First-principles data

gas-phase reaction Si2Cl6 → 2 SiCl3 by a collision-limit estimate on ωB97M-V//PBE0-D3(BJ) with Lindemann falloff (remark: not checked against measurements) -> log₁₀ kub (s⁻¹), upper bound at T = 300 °C and p(N2) = 100 Pa -9.8
gas-phase reaction Al(iPr-amd)(C2H5)2 → Al(C2H5)2 + iPr-amd, iPr-amd: N,N'-diisopropylacetamidinate by a collision-limit estimate on PBE0-D3(BJ) with Lindemann falloff (remark: not checked against measurements) -> log₁₀ kub (s⁻¹), upper bound at T = 300 °C and p(N2) = 100 Pa -23.9